formula & space group & theory & result \\
\hline
CsYCd$_2$Br$_8$ & C2/m & r2SCAN+rVV10 & distance to the convex hull 84 meV/atom; cohesive energy of the solid 3.16 eV/atom; density 4.23 g/cm^3 \\
Cu$_6$IrO$_8$Cl & Fm$\bar{3}$m & r2SCAN+U & distance to the convex hull 0.0 meV/atom; density 6.58 g/cm^3; formation energy E$_f$ calculated with spin–orbit coupling (SOC) -0.856 eV/atom \\